- LiZn2GaO4 (I-42m): HSE06 calculated band gap 3.56 eV
- chalcopyrite ZnSiN2: BEEF-vdW energy of formation -0.75 eV/atom
- ZrSnNa2Se3S (Pm, #6): r2SCAN energy of formation -1.28 eV/atom
- MgTiPtPd (F-43m): HSE06 elastic constant C44 75.36 GPa, Poisson's ratio (Hill average) 0.395